Al8ZnRh2 in C2/m by DFT-r2SCAN → B_0 124 GPa